crystal; case; method; remark; result
non-crystalline In–Ga–Zn oxide with [In]:[Ga]:[Zn] = 3:2:1; "H atom (neighbours In at 1.79 Å (which has 4 O); nearest O at 2.69 and 2.86 Å) at an O vacancy holding one H (charge -1; as H on metal; the missing O was bonded to 2 In, 1 Ga and 1 Zn; nearest metals Ga at 2.1 Å, In at 2.1 Å, Zn at 2.4 Å, In at 2.5 Å and In at 3.6 Å)"; r2SCAN meta-GGA; "such values missed their lab check, which had only other elements; a learned potential made the glass; metals trap two of the electrons, and in HSE06 such forms are almost never as stable as charge +1; includes a lasting rearrangement of the glass"; "²H C_Q 0.053 MHz; asymmetry ηQ of the quadrupole coupling tensor 0.03"
TiSi(210) surface reaction SiBr4* → SiBr3* + Br* (Si-terminated slab, cell edges b < c < a); -; optB88-vdW//rev-vdW-DF2; not checked against measurements; reaction energy at infinite separation of the adsorbed species -2.01 eV